DFT results

Calculations on the first intermediate in H3PO4-induced Ti–O bond rupture in water for a Ti(OH)3–OTi(OH)3 cluster representing TiO2 (1 further explicit water, etchant at 1 mol/L, a path on which the metal first binds the new group; at this point: with the bond whole and a new group other than water on the metal) with ωB97M-V/SMD//B3LYP-D4 yield a Ti-O WBO (bond to leaving group) of 0.79, a q_IAO(central Ti) of 1.47 e and a charge of the departing O atom in the intrinsic atomic orbital basis of -0.73 e.